Simulation summary

formula & symmetry & case & theory & remark & result \\
\hline
Mo(CO)4(N2)⁻ + CO channel of dissociative attachment to Mo(CO)5(N2) in the gas phase & - & - & ωB97M-V//ωB97X-D3(BJ) & not checked against measurements & thermochemical threshold at 0 K -0.04 eV \\
subsurface interstitial H under the Al/Ni-terminated NiAl(110) surface & - & the most weakly bound atom of an adsorbed layer of 10.0 H atoms/nm² (7 per cell), with the others left on the surface, most stable site up to 2.15 Å deep & r2SCAN+rVV10 on rescaled rev-vdW-DF2 geometries & the same calculation in rev-vdW-DF2 missed its lab check on pure metals & energy difference ΔE with respect to H at the surface adsorption site 0.64 eV \\
amorphous In-Ga-Zn-O (In:Ga:Zn = 4:2:3) & - & O atom (bonded to 2 In, 1 Ga and 1 Zn; 3.96 Å from the defect) at an O vacancy holding two H (charge 0; as two H on metals; the missing O was bonded to 3 In; nearest metals In at 1.9 Å, In at 2.2 Å, In at 2.3 Å, Zn at 2.9 Å and Zn at 3.2 Å) & r²SCAN & such values missed their lab check; a learned potential made the glass & electric quadrupole coupling constant C_Q of the O-17 nucleus 2.40 MHz; EFG asymmetry parameter η 0.81 \\
loss of F⁻ from TaH$_2$F$_3$ on gas-phase electron attachment to leave neutral TaH$_2$F$_2$ & - & - & r2SCAN-D4//ωB97X-D3(BJ) & not checked against measurements & thermochemical threshold at 0 K 2.65 eV \\
the reaction Cu(hfac)* → Cu* + hfac* on Cu(111) & - & hfac: hexafluoroacetylacetonate & harmonic transition-state theory on r2SCAN+rVV10//rev-vdW-DF2 & the same calculation in rev-vdW-DF2 missed its lab check on barriers & log10 of the rate constant of the forward reaction in s⁻¹ at 200 °C 5.9; log10 of the rate constant of the forward reaction in s⁻¹ at 300 °C 7.1; log10 of the rate constant of the forward reaction in s⁻¹ at 400 °C 8.0; log10 of the reverse rate coefficient in s⁻¹ per surface site at 300 °C, for unit coverages of the reacting species 11.4 \\
gas-phase ion-pair formation e⁻ + AlMe2(Me-amd) → AlMe(Me-amd)⁺ + CH3⁻ + e⁻ & - & Me-amd: N,N'-dimethylacetamidinato & r2SCAN-D4//ωB97X-D3(BJ) & not checked against measurements & thermochemical threshold at 0 K 8.54 eV \\
Hf(NEt2)4 adsorbed on bare W(110) & - & non-dissociative adsorption, θ = 0.67 nm⁻² & rev-vdW-DF2 & - & shortest interfacial N-W bond, adsorbate N to substrate W 2.29 Å \\
adsorbed SiF$_4$ on clean Cu$_2$O(111) & - & non-dissociative adsorption, θ = 0.81 nm⁻² & r2SCAN+rVV10 & distant slab atoms move, so it may depend on the cell's size; the surface is metastable, as it has a lower form & shortest interfacial F-Cu bond, adsorbate F to substrate Cu 1.94 Å; shortest interfacial Si-O bond, adsorbate Si to substrate O 1.69 Å; largest change in Si–F bond distance upon adsorption 0.200 Å \\
cubic diamond (C) & - & Ti$_{\mathrm{C}}$ defect, most favourable atomic arrangement for each defect charge & r²SCAN & - & relaxation volume (charge state +1, electron reservoir at the VBM) 11.5 Å^3; relaxation volume for q = +1, E$_F$ at the CBM 12.3 Å^3; biaxial strain coefficient of the defect formation energy ((001) plane, tensile positive), lowest value over all orientations, charge state +1, Fermi energy at the valence-band edge -582 meV/%; largest (most positive) strain derivative of the formation energy among defect orientations, (001) biaxial tension, charge state +1, Fermi level at the valence band maximum -565 meV/%; rate of change of the formation energy with uniaxial-stress tensile strain along [110], q = +1, Fermi energy at the valence band edge, lowest value over orientations -386 meV/%; maximum strain derivative of the defect formation energy over orientations, uniaxial tension along [110], charge state +1, Fermi level at the VBM -189 meV/% \\
clean (10$\bar{1}$0)-oriented InN surface & - & reaction Be (adatom) + In (top layer) → Be (top layer) + In (adatom) (an adatom's exchange into the top layer), 1.61 nm² slab cell & r2SCAN+rVV10 & not checked against measurements; a carrier lies partly on the slab's underside & reaction energy ΔE -1.50 eV \\
N_O in amorphous Ga-Zn oxide (Ga:Zn = 5:1) & - & site: O, original coordination: 3 Ga (1.86, 1.89, 1.98 Å), Fermi level: CBM, reference states: ½N$_2$ and ½O$_2$ & r²SCAN & a learned potential made the glass; not checked against measurements, and a related check on crystals missed; one site in one model; may include the glass's own relaxation & defect formation energy, q = +1 6.18 eV; defect formation energy, q = -1 3.10 eV \\
PtAl & P2$_1$3 & freestanding 1.71-nm-thick (100)-oriented thin film, 14 atomic layers thick, both Al/Pt surface layers 0.92 Å above the subsurface Al/Pt layer as cut & RPBE on rescaled r2SCAN geometries & - & DOS at E$_F$ 0.176 states/(eV atom) \\
Si & - & Ta$_{\mathrm{i}}$ defect, charge +2, spin 3/2, about Td symmetry, nucleus: Si with 4 Si at 2.34 to 2.36 Å, 4.83 Å from the atom with the most spin, mean of 4 alike & PBEsol on HSE06 geometries & sensitive to the k-mesh; rough, as it's sensitive to the k-mesh; the isotropic part lacks core polarization & ²⁹Si a$_{iso}$ -4.39 MHz; anisotropic HF interaction constant b for ²⁹Si (defined by A∥ = a + 2b) -0.88 MHz \\
AlN(0001), with NH2 on three in four of the top Al atoms and NH3 on the rest, carrying the product of N-H* + MoOCl4 → N-MoOCl3* + HCl & - & reaction MoOCl3* + H2 → MoHOCl2* + HCl, 1.00 nm² cell & HSE06-D3(BJ)//r2SCAN+rVV10 & not checked against measurements; the polar slab has an unscreened field; the precursor's own reaction is doubtful; the reference surface relaxed to a lower form & ΔE‡ (from the adsorbed state) 0.95 eV; saddle-point energy relative to the isolated reactants 0.86 eV; reaction energy with the products still adsorbed, referenced to the separated reactants 0.77 eV; reaction energy between isolated reactants and isolated products 1.24 eV; ΔE$_{des}$ (gaseous product) 0.47 eV \\
quartz (SiO$_2$) & P3$_2$21 & C$_{\mathrm{O}}$–Ga$_{\mathrm{Si}}$ center, charge -1, spin 1, about C1 symmetry, nucleus: O with 1 Si at 1.57 Å and 1 Ga at 1.82 Å, 2.97 Å from the atom with the most spin & PBEsol on HSE06 geometries & - & isotropic hyperfine parameter a for ¹⁷O -11.6 MHz; anisotropic ¹⁷O hyperfine coupling constant b (A∥ = a + 2b) -1.83 MHz; e²qQ/h for ¹⁷O -4.27 MHz; spin density integrated over the atom's Voronoi cell 0.028 electrons \\
gas-phase fragmentation reaction [GeH(OH)]⁺ → [OH]⁺ + GeH & - & - & ωB97M-V//ωB97X-D3(BJ) & not checked against measurements & ΔE$_{diss}$(0 K) 8.21 eV \\
amorphous In-Ga-Zn-O (In:Ga:Zn = 5:1:3) & - & O atom (bonded to 2 In and 2 Zn; 3.07 Å from the defect) at an O vacancy (charge 0; the missing O was bonded to 3 In; nearest metals In at 2.0 Å, Zn at 2.2 Å, In at 2.4 Å, In at 2.5 Å and In at 2.9 Å) & HSE06 on r2SCAN geometries & such values missed their lab check; a learned potential made the glass; the structure isn't a minimum in HSE06; it may ionize in a larger cell & electric quadrupole coupling constant C_Q of the O-17 nucleus 2.74 MHz \\
the aqueous cleavage of the Ge-O bond of GeF3-OGe(OH)3 (a cluster model of GeO2) by H3PO4 & - & 3 further explicit waters, etchant at 1 mol/L, associative path & PBE0-D3(BJ)/SMD//B3LYP-D4 & this method missed its lab check & relative Gibbs energy of TS4 (Ge-O bond breaking, 25 °C, separated reactants set to zero) -5.3 kJ/mol; ΔG of the product complex vs. separated reactants (25 °C) -45.9 kJ/mol \\
otherwise clean GaAs(111)A-2×2 & - & reaction H* + H* → H2(g) (recombinative desorption) at two bonded surface atoms (Ga-H and As-H), 1.66 nm² slab cell & RPBE//r2SCAN+rVV10 & r2SCAN+rVV10 missed its lab check on barriers; a higher saddle may lie on the way & activation energy 1.23 eV; reverse barrier height with respect to the products in their adsorbed state 1.64 eV \\
GaAs (F-43m) with Ge on 6.25% of the As sites (1.4×10²¹ cm⁻³) & - & periodic array of neutral dopants, at the undoped r2SCAN lattice, no spin-orbit coupling & r²SCAN & not checked against measurements & free-hole count per dopant 1 \\
the reaction MoI4* + H* → MoI3* + HI* on Si-terminated tetragonal MoSi2(112) & - & - & r2SCAN+rVV10//rev-vdW-DF2 & this method puts whole depositions too far uphill & energy change of the surface reaction, each species adsorbed on its own 0.03 eV \\
HfZrO4 & Pc & C on O's site next to interstitial H, polar orthorhombic phase, Hf and Zr in alternate (001) planes, charge -1, at a 4-fold site of O, C1 symmetry, atom: the defect's C, with 1 H, 2 Hf, 2 Zr and 4 O as neighbours & r²SCAN & - & highest single-atom vibrational wavenumber with all other atoms frozen 1022 cm^-1; middle principal Einstein frequency of the atom with the rest of the lattice held fixed 701 cm^-1; ν̃_E (softest axis, all other atoms fixed) 578 cm^-1 \\
Mo(PhEt) adsorbed on Mo(110) precovered with 8.0 O per nm² & - & 1.12 nm² cell, PhEt: ethylbenzene & optB88-vdW//rev-vdW-DF2 & the same calculation in rev-vdW-DF2 missed its lab check on clean surfaces; it binds differently on the clean surface & shift in adsorption energy vs. the clean surface (positive if weaker) 0.78 eV \\
the aqueous cleavage of the Si-O bond of Si(CH3)3-OH (a cluster model of a low-k organosilicate) by HF2⁻ & - & 3 further explicit waters, etchant at 1 mol/L, direct path with no adduct & DLPNO-CCSD(T)/CBS//B3LYP-D4 plus ωB97M-V/SMD solvation & this method missed its lab check & relative Gibbs energy of the pre-reactive complex (25 °C, separated reactants as zero) 22.1 kJ/mol; Gibbs energy at 25 °C of the activated complex (forming Si···F, breaking Si···O, transfer of H) minus that of the isolated reactants 82.8 kJ/mol; ΔG of the product complex vs. separated reactants (25 °C) 18.5 kJ/mol \\